{"formula": "monoclinic CaZrSn₂O₇", "sg": "C2", "xc": "HSE06", "remark": "doubtful: it includes the strain energy of another functional's geometry", "heat of formation [eV/atom]": -2.37}
{"formula": "trigonal SnHfSSe₃", "sg": "P3m1", "xc": "HSE06+D3(BJ)", "calculated lowest direct band-gap energy E_dir [eV]": 2.002}